- V_O with 2 added F near the a-HfO2/a-In3GaZn2O8 interface, 6.4 Å into the amorphous In3GaZn2O8 from interface 1: HSE06 (remark: one site in one model; a lower structure may be missing; not checked against measurements) DFT reaction energy of passivation against F2 molecules, EF at mid-gap in amorphous In3GaZn2O8 (negative values exothermic) -3.40 eV, passivation reaction energy (negative if exothermic) from 2 HF, releasing H2, Fermi level at mid-gap of amorphous In3GaZn2O8 2.41 eV
- Si dangling bond (backed by two Ge and one O) with added F near the interface of HfO2/SiO2 on Si0.75Ge0.25(001) strained to Si, 0.4 Å into the Si0.75Ge0.25 from interface 4, the lower (001) face of Si0.75Ge0.25 against SiO2: HISS (remark: one site in one model; the site was built around H, so may be tight; a lower structure may be missing; not checked against measurements) E_pass (vs. F2 molecules, EF at Si0.75Ge0.25 midgap, exothermic if negative) -5.72 eV, passivation reaction energy (negative if exothermic) from HF, releasing 1/2 H2 (Fermi level at mid-gap of Si0.75Ge0.25) -2.68 eV
- N on O's site with added F near the interface of amorphous SiO2 on amorphous InGaZnO4 (model 2), 3.5 Å into the amorphous InGaZnO4 from interface 1: HISS (remark: one site in one model; includes a wider rearrangement of the stack; an unsure charge correction; not checked against measurements) DFT reaction energy of passivation against F2 molecules, EF at mid-gap in amorphous InGaZnO4 (negative values exothermic) -6.10 eV, ΔE of the reaction defect + HF → passivated defect + 1/2 H2 at EF = midgap of amorphous InGaZnO4 (ΔE < 0 exothermic) -3.06 eV
- an O vacancy with added F near the interface of amorphous Al2O3 on amorphous In3GaZn2O8, 1.3 Å into the amorphous Al2O3 from interface 1: HSE06 (remark: one site in one model; a nearby site is lower; a lower state of another sort isn't counted; a lower structure may be missing; not checked against measurements) DFT reaction energy of passivation against F2 molecules, EF at mid-gap in amorphous In3GaZn2O8 (negative values exothermic) -3.76 eV, ΔE of the reaction defect + HF → passivated defect + 1/2 H2 at EF = midgap of amorphous In3GaZn2O8 (ΔE < 0 exothermic) -0.86 eV
- V_O with 2 added F near the a-Al2O3/a-InGaZnO4 interface, 0.7 Å into the amorphous InGaZnO4 from interface 2: HSE06 (remark: one site in one model; a lower structure may be missing; not checked against measurements) DFT reaction energy of passivation against F2 molecules, EF at mid-gap in amorphous InGaZnO4 (negative values exothermic) -5.64 eV, passivation reaction energy (negative if exothermic) from 2 HF, releasing H2, Fermi level at mid-gap of amorphous InGaZnO4 0.17 eV
- oxygen-vacancy–fluorine complex near the interface of an amorphous HfO2 film on amorphous InGa3Zn2O8, 2.0 Å into the amorphous HfO2 from interface 1: r²SCAN (remark: one site in one model; includes a wider rearrangement of the stack; a lower structure may be missing; not checked against measurements) DFT reaction energy of passivation against F2 molecules, EF at mid-gap in amorphous InGa3Zn2O8 (negative values exothermic) -2.51 eV, ΔE of the reaction defect + HF → passivated defect + 1/2 H2 at EF = midgap of amorphous InGa3Zn2O8 (ΔE < 0 exothermic) 0.31 eV
- an O vacancy with added F near the interface of La-doped HfO2/SiO2 on Si(001), 0.2 Å into the amorphous HfO2 from interface 2, the first interface of SiO2 with HfO2: HISS (remark: one site in one model; includes a wider rearrangement of the stack; a lower structure may be missing; not checked against measurements) reaction energy ΔE for passivation with a reservoir of F2 molecules (Fermi level in the middle of the silicon band gap, negative when exothermic) -3.86 eV, HF passivation energy E_pass with 1/2 H2 evolved (EF = Ev + Eg/2 of Si, exothermic if negative) -0.82 eV
- an O vacancy with added 2 F near the interface of amorphous Al2O3 on bixbyite In2O3(001), 1.2 Å into the amorphous Al2O3 from interface 1: r²SCAN (remark: one site in one model; a lower structure may be missing; not checked against measurements) energy of the passivation reaction (products minus reactants), with the atomic chemical potential set by F2 molecules and EF at the centre of the gap of bixbyite In2O3 -5.92 eV, passivation reaction energy (negative if exothermic) from 2 HF, releasing H2 (Fermi level at mid-gap of bixbyite In2O3) -0.28 eV
- trivalent germanium defect (bonded to two Ge and one O) capped with F near the (001) Ge/GeO2 interface, 0.8 Å into the Ge from interface 1: HSE06 (remark: one site in one model; the site was built around H, so may be tight; a lower structure may be missing; not checked against measurements) reaction energy ΔE for passivation with a reservoir of F2 molecules (Fermi level in the middle of the germanium band gap, negative when exothermic) -3.66 eV, HF passivation energy E_pass with 1/2 H2 evolved (EF = Ev + Eg/2 of Ge, exothermic if negative) -0.75 eV
- a Si dangling bond (backed by three O) with added F near the interface of SiO2 on Si(001) (model 4), 3.8 Å into the amorphous SiO2 from interface 1: r²SCAN (remark: one site in one model; the site was built around H, so may be tight; a lower structure may be missing; not checked against measurements) reaction energy ΔE for passivation with a reservoir of F2 molecules (Fermi level in the middle of the silicon band gap, negative when exothermic) -5.74 eV, HF passivation energy E_pass with 1/2 H2 evolved (EF = Ev + Eg/2 of Si, exothermic if negative) -2.92 eV
- V_O with 2 added F near the a-Al2O3/a-InGaZn4O7 interface, 1.0 Å into the amorphous InGaZn4O7 from interface 1: r²SCAN (remark: one site in one model; a lower structure may be missing; not checked against measurements) DFT reaction energy of passivation against F2 molecules, EF at mid-gap in amorphous InGaZn4O7 (negative values exothermic) -6.18 eV, passivation reaction energy (negative if exothermic) from 2 HF, releasing H2, Fermi level at mid-gap of amorphous InGaZn4O7 -0.55 eV
- an O vacancy with added 2 F near the interface of SiO2 on the polar faces of 4H-SiC, 0.9 Å into the amorphous SiO2 from interface 1, the Si face, (0001), of 4H-SiC against SiO2: r²SCAN (remark: one site in one model; not checked against measurements) ΔE_pass (molecular F2 reference, EF at 4H-SiC midgap, negative if exothermic) -7.89 eV, passivation reaction energy (negative if exothermic) from 2 HF, releasing H2 (Fermi level at mid-gap of 4H-SiC) -2.26 eV